[WC] Pb3SnSeSTe2 [Pm], ordered, space group Pm, 20% unlike pairs (remark: doubtful: it includes the strain energy of another functional's geometry): ΔE relative to the Pm ordered structure (40% unlike pairs) = -4.447 meV/atom